Computed values

When NaMnTe2 in R-3m is calculated with r²SCAN, the maximum local magnetic moment is 4.17 Bohr magnetons, the spontaneous magnetization is 0.43 T, the absolute value of the spin polarization at EF is 97 % and the E(lowest non-FM order) − E(FM) is 18 meV per magnetic atom.

When Li2Ca6Sc4O11 in R3m is calculated with r²SCAN (remark: the magnetic order is undecided), the maximum local magnetic moment is 0.29 Bohr magnetons, the spontaneous magnetization is 0.00 T, the absolute value of the spin polarization at EF is 0.00 % and the E(lowest non-FM order) − E(FM) is -2 meV per magnetic atom.